ReRh2Pt2 [I4/mmm] by r²SCAN -> average Re Bader charge 0.48 e, average Rh Bader charge -0.09 e, average Pt Bader charge -0.15 e
Pd7AuP2 [I4/mmm] by r²SCAN -> average Pd Bader charge 0.01 e, average Au Bader charge -0.21 e, average P Bader charge 0.07 e
TlCrF4 [C2/c] by r2SCAN+U -> average Tl Bader charge 0.89 e, average Cr Bader charge 2.08 e, average F Bader charge -0.74 e
sodium hexafluorostannate(IV) [P4_2/mnm] by r²SCAN -> average Na Bader charge 0.91 e, average Sn Bader charge 2.84 e, average F Bader charge -0.78 e
SrMgZn2 [P6_3/mmc] by r²SCAN -> average Sr Bader charge 1.35 e, average Mg Bader charge 1.34 e, average Zn Bader charge -1.35 e
Mg3ZrFe8 [R3m] by r²SCAN -> average Mg Bader charge 1.55 e, average Zr Bader charge 1.29 e, average Fe Bader charge -0.74 e
SrMg5Pd2 [Immm] by r²SCAN -> average Sr Bader charge 1.36 e, average Mg Bader charge 1.16 e, average Pd Bader charge -3.57 e
Ba8Rh3Ag2 [C2/m] by r²SCAN -> average Ba Bader charge 0.96 e, average Rh Bader charge -1.74 e, average Ag Bader charge -1.19 e
Sc4AgS2 [Cmcm] by r²SCAN -> average Sc Bader charge 1.41 e, average Ag Bader charge -2.20 e, average S Bader charge -1.72 e
La5Rh2In [I4/mcm] by r²SCAN -> average La Bader charge 1.08 e, average Rh Bader charge -1.78 e, average In Bader charge -1.84 e
Pd8Si [I4/mmm] by r²SCAN -> average Pd Bader charge -0.09 e, average Si Bader charge 0.68 e
AgMgSn2Se4 [P2/m] by r²SCAN -> average Ag Bader charge 0.39 e, average Mg Bader charge 1.66 e, average Sn Bader charge 1.03 e, average Se Bader charge -1.03 e
Rh3Cu7 [C2/m] by r²SCAN -> average Rh Bader charge -0.32 e, average Cu Bader charge 0.14 e
La2Pt3AuAs4 [P-4m2] by r²SCAN -> average La Bader charge 1.69 e, average Pt Bader charge -0.78 e, average Au Bader charge -0.48 e, average As Bader charge -0.13 e
MnFe3Te4 [Cm] by r²SCAN -> average Mn Bader charge 0.76 e, average Fe Bader charge 0.66 e, average Te Bader charge -0.68 e
C4H11N2O6P [P21] by r2SCAN+rVV10 -> average C Bader charge 0.98 e, average H Bader charge 0.29 e, average P Bader charge 3.67 e, average O Bader charge -1.38 e, average N Bader charge -1.26 e
RbBa2TeO6 [P2_1/c] by r²SCAN -> average Rb Bader charge 0.85 e, average Ba Bader charge 1.62 e, average Te Bader charge 3.42 e, average O Bader charge -1.25 e
Ti3Ir2Pt [Cmmm] by r²SCAN -> average Ti Bader charge 1.49 e, average Ir Bader charge -1.48 e, average Pt Bader charge -1.52 e
AgAlTeSe [I2_12_12_1] by r2SCAN+rVV10 -> average Ag Bader charge 0.25 e, average Al Bader charge 2.12 e, average Te Bader charge -1.08 e, average Se Bader charge -1.29 e
Be3(PO4)2·2H2O [C2/c] by r²SCAN -> average Be Bader charge 1.77 e, average H Bader charge 0.65 e, average P Bader charge 3.91 e, average O Bader charge -1.57 e
NiPd5Cu2 [Pbam] by r²SCAN -> average Ni Bader charge 0.37 e, average Pd Bader charge -0.19 e, average Cu Bader charge 0.28 e
C14H12N4O4 [P-1] by r2SCAN+rVV10 -> average C Bader charge 0.55 e, average H Bader charge 0.20 e, average O Bader charge -1.20 e, average N Bader charge -1.32 e
Li4CoCr3O8 [P2/m] by r2SCAN+U -> average Li Bader charge 0.90 e, average Co Bader charge 1.46 e, average Cr Bader charge 1.82 e, average O Bader charge -1.32 e
CrPSe3 [Pnma] by r2SCAN+rVV10 -> average Cr Bader charge 1.24 e, average P Bader charge 0.41 e, average Se Bader charge -0.55 e
barium copper sulfide fluoride [P4/nmm] by r²SCAN -> average Ba Bader charge 1.57 e, average Cu Bader charge 0.44 e, average S Bader charge -1.16 e, average F Bader charge -0.85 e
indium sulphide [Cm] by r2SCAN+rVV10 -> average In Bader charge 1.39 e, average S Bader charge -0.93 e
La2MgAg [P4/mmm] by r²SCAN -> average La Bader charge 0.92 e, average Mg Bader charge -0.38 e, average Ag Bader charge -1.47 e
Ni7Cu3 [C2/m] by r²SCAN -> average Ni Bader charge -0.02 e, average Cu Bader charge 0.04 e
Ba7As4O [C2/m] by r2SCAN+rVV10 -> average Ba Bader charge 1.29 e, average As Bader charge -1.90 e, average O Bader charge -1.44 e
Zr6ON [R32] by r²SCAN -> average Zr Bader charge 0.58 e, average O Bader charge -1.50 e, average N Bader charge -1.98 e
C22H26F6N6O8PtS2 [P-1] by r2SCAN+rVV10 -> average N Bader charge -1.09 e, average H Bader charge 0.17 e, average Pt Bader charge 0.92 e, average C Bader charge 0.38 e, average O Bader charge -1.26 e, average S Bader charge 3.51 e
MnGaB [Cmmm] by r²SCAN -> average Mn Bader charge 0.62 e, average Ga Bader charge 0.04 e, average B Bader charge -0.66 e